ZnIn5 (space group R32, rhombohedral), +1% biaxial strain in the (0001) plane, other dimensions held / DFT (PBEsol) (remark: doubtful) / E_strain 1.280 meV/atom
SnZnSi2O6 (space group C2/c, monoclinic), +1.5% biaxial strain in the (100) plane / CHGNet 0.3.0 (machine-learned potential) / E_strain 1.551 meV/atom / average in-plane stress (tensile positive) 1.085 GPa
ordered Mg0.4Zn0.6O (space group C2/m, monoclinic), +4.5% shear strain between [010] and [100] / rigid-ion Morse (force field) / E_strain 6.763 meV/atom / shear stress τ 5.216 GPa
CsCl-type RuSi (space group Pm-3m), -1% biaxial strain in the (001) plane / PET-OMat-S (machine-learned potential) / E_strain 4.476 meV/atom / average in-plane stress (tensile positive) -5.713 GPa
BaPbSn2O6 (space group Amm2), +3% biaxial strain in the (001) plane / SevenNet-l3i5 (machine-learned potential) / E_strain 20.64 meV/atom / average in-plane stress (tensile positive) 7.237 GPa
InAlPSb (space group P3m1, trigonal), +0.75% biaxial strain in the (11-20) plane / DFT (PBEsol) / E_strain 1.039 meV/atom / average in-plane stress (tensile positive) 0.827 GPa
ordered Sn0.5Ge0.5O2, two-dimensional structure, -0.8% uniaxial strain along a shortest lattice vector / rigid-ion Morse (force field) / E_strain 0.808 meV/atom / 2D uniaxial stress σ (positive in tension) -1.179 N/m
BaCaSn2O6 (space group P4/mmm, tetragonal), -0.8% biaxial strain in the (001) plane / rigid-ion Morse (force field) / E_strain 1.775 meV/atom / average in-plane stress (tensile positive) -2.697 GPa
KNaTiO3 (space group C2/c, monoclinic), +1.5% uniaxial strain along [010] / DFT (PBEsol) / E_strain 0.718 meV/atom / axial stress under uniaxial loading (tensile positive) 1.242 GPa
Y6InAlN8 (space group C2/m, monoclinic), +0.75% uniaxial strain along [100] / PET-OMAD-S (machine-learned potential) / E_strain 0.644 meV/atom / axial stress under uniaxial loading (tensile positive) 2.071 GPa
Hf3Nb2CN4 (space group R-3m, rhombohedral), +5.4% shear strain between [1-100] and [0001] / PET-OMAD-S (machine-learned potential) / E_strain 19.90 meV/atom / shear stress τ 10.75 GPa
ordered HgS0.5Se0.5 (space group P-4m2, tetragonal), -0.5% uniaxial strain along [001] / r2SCAN meta-GGA / E_strain 0.053 meV/atom / axial stress under uniaxial loading (tensile positive) -0.100 GPa
wurtzite zinc monosulfide, +1.6% uniaxial strain along [11-20] / PET-OMAD-S (machine-learned potential) / E_strain 1.367 meV/atom / axial stress under uniaxial loading (tensile positive) 1.414 GPa
Ti7NiSi8 (space group Cm), -3% biaxial strain in the (001) plane / DFT (PBE) / E_strain 19.38 meV/atom / average in-plane stress (tensile positive) -7.172 GPa
Ag5NiSn2 (space group Pmmn, orthorhombic), +0.8% biaxial strain in the (100) plane / PET-OMat-S (machine-learned potential) / E_strain 0.606 meV/atom / average in-plane stress (tensile positive) 0.664 GPa
NaTmO2 (space group I41/amd, tetragonal), -3% biaxial strain in the (001) plane / MACE-MPA-0 (machine-learned potential) / E_strain 18.23 meV/atom / average in-plane stress (tensile positive) -7.445 GPa